DFT results

Crystal	Case	Theory	Computed E_g [eV]
palladium ditelluride	atomically thin sheet, in-plane ε_xx = ε_yy = +2%	HSE06@PBE	1.72